DFT results

- orthorhombic FeRuSi (space group #62): isotropic Eliashberg theory in PBEsol superconducting transition temperature from isotropic Eliashberg theory 0.0 K
- Ru7B3 (space group P63mc): isotropic Eliashberg theory in PBEsol superconducting transition temperature from isotropic Eliashberg theory 13.8 K [expt.: superconducting temperature 2.6 K (D10_2, Fe3Th7 type)]